First-principles data

P21/c-HfO2, in-plane lattice fixed to the polar phase's (101) plane at +1% biaxial strain, most stable orientation of this phase / DFT (PBEsol) (remark: not checked against measurements; the monoclinic phase is strongly distorted; functionals disagree widely) / mean static permittivity (at fixed strain): 48.9 / static permittivity normal to the film (at fixed strain, with its long axis at about 45° to the film's normal, its twofold axis in the film's plane and the normal within its acute angle): 32.8 / lowest principal static permittivity (at fixed strain): 17.9 / middle principal static permittivity (at fixed strain): 30.7 / highest principal static permittivity (at fixed strain): 98.3
conversion of the ring species cyclo[C(CHCH)CCCHCH]* to cyclo[C(CHC)CCCHCH]* with release of H* onto Ru(10-15) / harmonic transition-state theory on optB88-vdW//rev-vdW-DF2 (remark: the same calculation in rev-vdW-DF2 missed its lab check on barriers) / log10 of the forward rate constant in s⁻¹ (200 °C): 8.2 / log10 of the forward rate constant in s⁻¹ (300 °C): 9.1 / log10 of the forward rate constant in s⁻¹ (400 °C): 9.7 / log10 of the backward rate constant in s⁻¹ (300 °C, per site at unit coverages): 5.8
(0001)-oriented wurtzite AlN between short-circuited nitrogen-terminated NbN(111) electrodes, 8-cation-layer monodomain film, abrupt interfaces, NaCl-type NbN strained to match / r2SCAN+rVV10 (remark: the same calculation in HSE06 missed its lab check; an electrode reconstructed) / electron barrier (interface that the polarization points away from): 4.28 eV / electron barrier (interface that the polarization points toward): 3.27 eV / hole barrier (interface that the polarization points away from): 0.62 eV / hole barrier (interface that the polarization points toward): 1.63 eV
SF4 on trimethylsilylated α-cristobalite SiO2(101) (2.4 OSiMe3 and 2.4 OH per nm²), molecularly adsorbed at 0.61 per nm² / RPBE-D3//r2SCAN+rVV10 (remark: not checked against measurements; distant slab atoms move, so it may depend on the cell's size; one of several forms of this termination; at best metastable, as a reacted form is lower in r2SCAN+rVV10) / adsorption energy (negative if bound): -0.23 eV
cyclo[CH(SiI2)CHCHCHCH]_ads → cyclo[CH(SiI)CHCHCHCH]_ads + I_ads at the Co/Si-terminated CoSi(100) surface / harmonic transition-state theory on rev-vdW-DF2 (remark: this method missed its lab check on barriers) / log10 of the backward rate constant in s⁻¹ (300 °C, per site at unit coverages): 8.5
gaseous Bi(OH)3⁺, doublet, cation of: trihydroxobismuth / ωB97X-D3(BJ) / Hirshfeld charge on the Bi atom: 1.03 e / least positive Hirshfeld charge on one hydroxo ligand: -0.11 e / most positive Hirshfeld charge on one hydroxo ligand: 0.05 e / Hirshfeld spin population on the Bi atom: -0.02 / lowest Hirshfeld spin population on one hydroxo ligand: -0.01 / highest Hirshfeld spin population on one hydroxo ligand: 0.55
InGaZnO4 (amorphous), O atom (bonded to 1 In, 1 Ga and 1 Zn; 1.70 Å from the defect) at interstitial H (charge +1; as a hydroxyl; nearest metals Ga at 2.5 Å, Zn at 2.5 Å, Zn at 2.7 Å, Ga at 2.7 Å and Ga at 2.8 Å) / r2SCAN meta-GGA (remark: such values missed their lab check; a learned potential made the glass; includes a lasting rearrangement of the glass) / quadrupole coupling C_Q of ¹⁷O: 2.77 MHz / field-gradient asymmetry η: 0.69
single gas-phase pair of neutral Nb and Pd atoms, ΔE = E_pair − ΣE_atom, lowest electronic state identified / scalar-relativistic MP2 (remark: not checked against measurements; less sure, as one determinant describes the pair poorly) / interaction energy (0.6 Å apart): 1555.1 eV / interaction energy (1.1 Å apart): 116.4 eV / interaction energy (2 Å apart): -1.736 eV / interaction energy (2.2 Å apart): -2.430 eV
NH3* → NH2* + H* on Mo(110) precovered with 4.5 N(CH3)2/nm², supercell area of 1.12 nm² / rev-vdW-DF2 (remark: this method missed its lab check on clean surfaces' barriers; the barrier may be too high, as the path starts above the reactants' lowest state; the layer rearranges into a higher form than its reference, and a lower one may exist; any barrier to entering the layer is left out) / energy of the transition state relative to the gas-phase reactant: 0.19 eV
Si(100)-(2×1):H with one H per dimer atom, etch step F2(g) → F (on a further Si and a further Si) + F (on a further Si), with the surface's Si-Si and Si-Si parted (the first reaction of F2 near the Si-O back bond of (*O)2(*SiH)SiH; O inserted in two of its back bonds), cell area 1.18 nm² / rev-vdW-DF2//r2SCAN+rVV10 (remark: not checked against measurements) / reaction energy (from the separated reactants to the product): -5.38 eV
Au (Fm-3m, no. 225), substitutional Fe on the Au site at the (111) intrinsic stacking fault / r2SCAN meta-GGA (remark: an electronic state is unsure) / magnetic moment of Fe (on the site nearest the fault plane): 3.30 μB / magnetic moment of Fe (far from the fault): 3.29 μB
a C dangling bond (backed by three Si) with added F near the interface of Al2O3 on 4H-SiC(0001), 1.1 Å into the 4H-SiC from interface 2, the C face, (000-1), of 4H-SiC against Al2O3 / HSE06 hybrid DFT (remark: one site in one model; shallow levels aren't counted; a lower structure may be missing; the passivant also bonds to other atoms) / stable charge across the gap of 4H-SiC: 0.00 e
gas-phase dissociation RhCp(CO)(NMe3)⁺ → RhCp(CO)⁺ + NMe3 / ωB97M-V//ωB97X-D3(BJ) (remark: not checked against measurements) / dissociation energy at 0 K: 2.15 eV
clean TiN(100) surface, reaction Mo(PhEt)2 → C16H19Mo* + H* (by C-H scission, on the surface's metal atoms; Mo(PhEt)2 = bis(ethylbenzene)molybdenum) at a full inhibitor layer of butanethiol (bound by BuSH → C4H9S* + ½ H2; 5.6 per nm²), surface cell area 1.78 nm² / rev-vdW-DF2//r2SCAN+rVV10 (remark: not checked against measurements; from a constrained structure, not a true saddle; its electronic state is in doubt; the inhibitors move aside, over an unknown barrier; the reference layer relaxed to a lower form) / activation barrier (from the adsorbed state): 4.71 eV
4-layer stack of BN in Ab Bc Ca Ab stacking, stacking written from the bottom layer up, anion sites capitalized, field-effect doping with two symmetric gates, 300 K electronic temperature, no relaxation upon doping / DFT-LDA (remark: not checked against measurements; rough if the carriers fill a light pocket) / Fermi level minus the valence band maximum with 3×10¹³ holes per cm²: -1 meV / Fermi level minus the valence band maximum with 1×10¹³ holes per cm²: 26 meV / Fermi level minus the valence band maximum with 0.3×10¹³ holes per cm²: 54 meV
hydroxylated monoclinic ZrO2(-111), with 4.5 bridging OH per nm², after replacing 3.0 OH per nm² by Cl, 1.33 nm² cell / r2SCAN+rVV10 / mean Bader charge before the modification (surface Zr bonded to 1 Cl of the added atoms): 2.68 e / mean Bader charge after the modification (surface Zr bonded to 1 Cl of the added atoms): 2.65 e / mean length of the intact back bonds to O before the modification (surface Zr bonded to 1 Cl of the added atoms): 2.173 Å / mean length of the intact back bonds to O after the modification (surface Zr bonded to 1 Cl of the added atoms): 2.156 Å
amorphous Si2N2O with NH2, OH and NH surface densities of 1.7, 3.4 and 3.4 nm⁻², respectively, etch step (*NH)2(*O)Si(OH) + HF(g) + H2O(g) → (*NH)(*O)SiF(OH) + *NH2 + H2O(g) (HF breaking the Si-N back bond, with H2O as the proton's relay), at the silicon atom that originally has 1.62 and 1.66 Å Si-O bonds and 1.70 and 1.73 Å Si-N bonds, losing the 1.73 Å bond, 1.18 nm² per cell / r2SCAN+rVV10 (remark: its edge-sharing tetrahedra may be unusually reactive; one patch of a glass that a learned potential made; one site of one small amorphous model; the surface is metastable, as it has a lower form) / length of the new Si-F bond in the product: 1.59 Å / length of the new N-H bond in the product: 1.01 Å
attack of OH⁻, accompanied by N(CH3)4⁺, that cleaves the Si–Ge bond of Si(GeH3)(OH)2-GeH3 (a molecular model of SiGe) in water, with 3 extra water molecules treated explicitly, 1 mol L⁻¹ preassembled etchant, via an associative pathway / LC-ωPBE-D3(BJ)/SMD//B3LYP-D4 (remark: this method missed its lab check; the change with temperature is unreliable; ωB97M-V's barriers for Ge and SiGe are far above those from measured etch rates) / log10 of the Eyring rate per bond in s⁻¹ (80 °C, 1 mol/L of preassociated etchant): 4.5
bare NiAl(110), surface Ni atom (bonded to H, 6 Al and 3 Ni, and to Se of the adsorbate; 0.1 Å below the adsorbate-free surface's top heavy atom; one of 2 alike) beside reacted H2Se (split into Se (on Al and Ni) and 2 × H (on Ni)), coverage 1.08 per nm² / r2SCAN on r2SCAN+rVV10 geometries (remark: other products may be lower) / Bader charge of Ni (ground state): -1.15 e / Bader charge of Ni (with the core hole, counting its charge): -0.48 e
product complex of the gas-phase protolysis Ni(CH2CHCH2)Cp + HI → Ni(CH2CHCH2)I + CpH, calculated as a singlet / ωB97X-D3(BJ) / Ni-C distance (bond that the reaction breaks): 2.17 Å / Ni-C Mayer bond order (bond that the reaction breaks): 0.82 / H-I distance (bond that the reaction breaks): 5.24 Å / H-I Mayer bond order (bond that the reaction breaks): 0.00 / Ni-I distance (bond that the reaction forms): 2.48 Å / Ni-I Mayer bond order (bond that the reaction forms): 0.84
dissociation of adsorbed CH2NH2 into adsorbed CHNH2 and H on Co(0001) / RPBE//rev-vdW-DF2 / activation barrier from the adsorbed reactant: 0.63 eV
amorphous Si3N4 with 4.3 NH2 and 4.3 NH per nm², reaction Hacac → acac* + H* (by O-H scission, opening one of the surface's Si-N bonds; Hacac = acetylacetone (enol)), 1.16 nm² cell / r2SCAN+rVV10 (remark: this method missed its lab check on barriers; its edge-sharing tetrahedra may be unusually reactive; one patch of a glass that a learned potential made; the slab has a lower form) / activation barrier (from the adsorbed state): 0.30 eV / transition-state energy (relative to the separated reactants): -0.42 eV
cubic BP, Si_i, defect conc. 1E20/cm³, charge 0 / r2SCAN + T-matrix and Boltzmann transport (remark: this method missed its lab check) / mean phonon-defect scattering rate (1.5 THz): 0.14 ns⁻¹ / mean phonon-defect scattering rate (2 THz): 0.50 ns⁻¹ / mean phonon-defect scattering rate (3 THz): 3.7 ns⁻¹ / mean phonon-defect scattering rate (4 THz): 35 ns⁻¹ / mean phonon-defect scattering rate (6 THz): 170 ns⁻¹ / mean phonon-defect scattering rate (8 THz): 160 ns⁻¹
fluorinated wurtzite ZnO(10-10), with 11.9 F per nm², ligand transfer F* + SiCl3(CH3) → Cl* + SiFCl2(CH3), which hands Cl to a top Zn atom (originally bonded to 4 F and 1 O), 1.34 nm² cell / r2SCAN+rVV10 (remark: this method missed its lab check on barriers; the surface is metastable, as it has a lower form) / activation barrier (from the adsorbed state): 0.54 eV / transition-state energy (relative to the separated reactants): -0.07 eV / reverse barrier (from the adsorbed products): 1.00 eV / overall barrier (largest rise from any state to a later one, desorption included): 0.54 eV
gas-phase reaction SiH3(CH2Ph) → SiH2 + toluene / PBE0-D3(BJ) / magnitude of the transition state's imaginary frequency: 1137 cm-1 / Si-H distance in the transition state (breaking bond): 1.507 Å / Si-C distance in the transition state (breaking bond): 2.334 Å / C-H distance in the transition state (forming bond): 1.585 Å
single gas-phase pair of neutral Ar and Sb atoms, head-on impact, CM-frame energies, lowest electronic state obtained / scalar-relativistic MP2 (remark: not checked against measurements) / distance of closest approach (at 1000 eV): 0.596 Å / distance of closest approach (at 3000 eV): 0.4015 Å
aqueous Si(AsH2)(SiH3)(OH)-SiH3, before any attack on the bond shown by the dash / B3LYP-D4/C-PCM / Si-Si distance (bond to the leaving group): 2.354 Å
Zn-Hf co-doped wurtzite AlN with 16.7% Zn and 16.7% Hf on the cation sites, (0001) film, biaxial strain ε = -1%, one quasi-random cation arrangement in an Al32Zn8Hf8N48 cell / r2SCAN meta-GGA (remark: not checked against measurements) / static permittivity perpendicular to c (at fixed strain): 9.38 / static permittivity along c (at fixed strain): 12.48
an isolated pair of neutral C and Zn atoms, lowest electronic state found, relative to the separate atoms / scalar-relativistic LDA (remark: not checked against measurements) / interaction energy (0.125 Å apart): 8698.0 eV / interaction energy (0.15 Å apart): 6287.8 eV / interaction energy (0.2 Å apart): 3561.3 eV / interaction energy (0.25 Å apart): 2197.3 eV / interaction energy (0.3 Å apart): 1456.4 eV / interaction energy (0.35 Å apart): 1018.0 eV
interstitial B at the (114)[1-10] symmetric tilt grain boundary in C11b WSi2, solute concentration at the boundary of 1 atom/0.82 nm² / DFT (PBEsol) (remark: not checked against measurements) / Rice-Wang change in the work of separation per solute atom (negative if embrittling) (solute at its most stable site on either fracture surface): -1.07 eV
Ga2O3 (amorphous), O atom (bonded to 3 Ga; to 4 Ga without the defect; 1.92 Å from the defect) at an O vacancy (charge 0; the missing O was bonded to 3 Ga; nearest metals Ga at 1.2 Å, Ga at 1.9 Å, Ga at 2.5 Å, Ga at 3.3 Å and Ga at 3.4 Å) / HSE06 on r2SCAN geometries (remark: such values missed their lab check; a learned potential made the glass; includes a lasting rearrangement of the glass) / quadrupole coupling C_Q of ¹⁷O: 5.54 MHz
NbCuTe2 (P2_1/m, no. 11), after r2SCAN structural relaxation, unit cell with b < a < c / LAK / product ρλ of resistivity and mean free path (constant mean free path, from the conductivity's mean over directions): 41.9 ×10⁻¹⁶ Ω m²